1. Ba8Sb3AsH4 (space group I4mm, No. 107): PET-MAD-S 1.6 (machine-learned potential) transverse wave speed cT in a polycrystalline solid 1.986 km/s, Debye temperature from elastic constants 207.9 K
2. Ga4PdIr2Ba (space group R-3m, No. 166), (11-20) surface plane, 6.4 Å slab: r2SCAN specific surface energy 1.09 J m-2
3. Ni2InGa2 (space group P-3m1), (0001) surface, 9.7 Å film: r2SCAN average distance from each atom to its closest neighbor 2.438 Å, vertical distance between the film's topmost and bottommost nuclei 8.116 Å, shortest interatomic distance 2.361 Å
4. D019 Ir3W: r²SCAN+D3(BJ)-ATM N(E) within ~0.4 eV of EF 0.533 states/eV per atom
5. V7Ni (space group I4/mmm), Cu substituting for Ni, 1 in 4: OFR2 N(E) within ~0.4 eV of EF 1.162 states/eV per atom
6. TiPdGe (space group F-43m): WC calculated widest gap in the density of states around EF 0.682 eV, calculated E_LUMO − E_HOMO 0.682 eV
7. ZnInScSe3 (space group Cmcm, No. 63), (110) surface plane, 7.5 Å slab: HSE06 E_vac − E_CBM 3.07 eV
8. InSbTe3 (space group Pnma, No. 62), ultrathin sheet, 3-layer slab: r²SCAN+rVV10+SOC E_vac − E_CBM 4.45 eV
9. SnO2 (space group P1, No. 1), N-on-O substitution (site 6 of 8), doped with 12.5% nitrogen: WC total spin moment ms of the cell 1 μ_B
10. Al2Zr2Hf2C5 (space group Cm, No. 8), Fe-on-Al substitution (4-fold site), 1/6 substitution: PBEsol energy of substitution 1.28 eV
11. Zn3ZrY2 (space group P-3m1, No. 164), (10-10) surface plane, 12.6 Å slab: MGGAC work function φ 3.18 eV
12. Li4OBr2 (space group I4/mmm, No. 139), (100) surface plane, 7.8 Å slab: r²SCAN+D3(BJ)-ATM VBM depth below vacuum 5.98 eV
13. NbTa2Hf3C6 (space group P-1, No. 2), neutral C vacancy (next to 3 Hf, 2 Nb and 1 Ta), 24-atom supercell, elemental reference states: PBEsol E_f 1.08 eV
14. GaIn2Sc2N5 (space group C2/m, No. 12), (100) surface plane, 4.6 Å slab: BLYP (remark: doubtful: it includes the strain energy of another functional's geometry) specific surface energy 1.89 J m-2
15. GaCuZr (space group P-6m2, No. 187), (11-20) surface plane, 6.2 Å slab: HISS calculated band gap 0.00 eV
16. MoWS2Se2, ultrathin sheet: HSE06 (remark: doubtful) VBM depth below vacuum 5.63 eV